Computed values

[mTASK] Lu2HfN3 [P-3m1], cell parameters taken from Y2HfN3: mean density of states in a window of roughly ±0.2 eV centred on E_F = 0.151 states/eV per atom
[HSE06 hybrid DFT] RbInS2 [R-3m]: electron effective mass = 0.22 m0
[HSE06 hybrid DFT] Li2CuBiS4 [I-42m] (remark: doubtful: the cell and its end members may not have kept one structure): ΔH_mix relative to Cu3BiS4 (I-42m) and Li3BiS4 (I-42m) = 6.763 meV per atom
[rVV10] W2Ti2S7Se [P3m1]: mean density of states in a window of roughly ±0.4 eV centred on E_F = 0.305 states/eV per atom
[r2SCAN+D3(BJ)] dehydroxylated pyrophyllite (Al2Si4O11) [P-1], +0.75% [010] uniaxial strain: strain energy per atom = 0.377 meV per atom, uniaxial stress (+ tensile, − compressive) = 1.269 GPa
[HSE06 hybrid DFT] FrRb2Ag3As2 [R-3m] (remark: without LO-TO splitting): ω_max(Γ) = 227 1/cm
[HSE06+D3(BJ)] PN2Cl5 [P1] (remark: without LO-TO splitting): ω_max(Γ) = 2473 1/cm
[r2SCAN+SOC] BeZn3SeTe3 [Cm]: harmonic average of the effective mass of holes over crystal directions = 0.276 m0